DFT results

When HfVRuNi in P4mm is calculated with PBEsol+SOC, the DOS within ~0.2 eV of E$_{F}$ is 1.099 states/eV per atom. We ran WC on ordered In$_{2}$Se$_{0.5}$S$_{0.5}$ in Amm2 (+1.5% isotropic strain within the (001) plane) and found that its DOS within ~0.2 eV of E$_{F}$ is 0.256 states/eV per atom. We ran mBJ on K$_{2}$Sn$_{2}$O$_{5}$ in C2/m and found that its average electron effective mass is 0.50 mₑ. We ran GLLB-SC on In2Si2O7 in Fd-3m (+2% biaxial strain in the (001) plane) (remark: doubtful) and found that its m$_{h}$* (harmonic average over directions) is 1.759 mₑ. When TiAu$_{4}$ in Pnma (+1.5% isotropic strain within the (001) plane) is calculated with HSE06, the calculated VBM–CBM gap is 0.00 eV. We ran PBEsol on MnRh$_{5}$Ni$_{2}$ in I4/mmm and found that its DOS within ~0.2 eV of E$_{F}$ is 1.394 states/eV per atom, its DOS spin polarization near E$_{F}$ is 20.35 % and its largest local magnetic moment (spin contribution) is 2.615 μB. We ran vdW-DF3-opt1 on C$_{20}$H$_{16}$Br$_{2}$ in P$\bar{1}$ (under 4.5 GPa) and found that its average electron effective mass is 1.23 mₑ. When AlB$_{4}$N$_{5}$ in I$\bar{4}$ (+3% [001] uniaxial strain) is calculated with PBEsol, the m$_{h}$* (harmonic average over directions) is 0.598 mₑ, the strain energy is 9.562 meV atom⁻¹ and the uniaxial stress (tension positive) is 15.76 GPa. We ran optB86b-vdW on IrCo$_{4}$Ag in P3m1 and found that its net spin moment is 1.13 μ_B/atom. When MoAg in Pmma is calculated with r²SCAN, the DOS within ~0.2 eV of E$_{F}$ is 0.782 states/eV per atom and the average band velocity magnitude at E$_{F}$ is 4.024 10⁵ m/s. When ordered Zr$_{0.5}$Ti$_{0.5}$PdCuAl in P$\bar{4}$m2 (+1.5% [001] uniaxial strain) is calculated with PBEsol, the atomic volume is 14.9 Å³/atom. We ran r2SCAN-L on Ti$_{3}$NbSi$_{2}$ in Fmm2 (lattice parameters set to ZrTi$_{3}$Si$_{2}$ values) and found that its DOS within ~0.2 eV of E$_{F}$ is 0.619 states/eV per atom. We ran PBEsol+DMFT on Y$_{5}$ScPt$_{3}$Pd$_{3}$ in Imm2 and found that its largest persistent d-electron local moment in the paramagnet is 0.007 μB, its largest equal-time local magnetic moment of any d shell is 0.735 μB and its QP mass enhancement is 1.004. We ran r²SCAN on U4Ir4TlIn in P4/m (+1.5% biaxial strain in the (001) plane) and found that its net spin moment is 0.78 μ_B/atom. We ran PET-MAD-S 1.6 (machine-learned potential) on Ir2CdGa in Fm-3m (remark: without LO-TO splitting) and found that its maximum zone-center phonon frequency (no LO-TO splitting) is 207 cm-1. When Fe$_{2}$IrZn in Cmmm (120-degree spiral spin configuration) is calculated with r²SCAN (remark: doubtful: it relaxed to a cell whose proportions differ from the given one's by over 8%), the net spin moment is 0.00 μ_B/atom.